HSE predicts that β-stannous selenide (#63) has a computed least direct gap of 0.72 eV and a computed band gap with spin-orbit coupling of 0.45 eV. When SnSe (Pnma) is measured, the smallest direct gap is 1.3 eV (bulk). When SnSe (phase not stated) is measured, the band gap is 0.9 eV (indirect, bulk).

HSE gives antifluorite rubidium(I) oxide a computed least direct gap of 3.37 eV.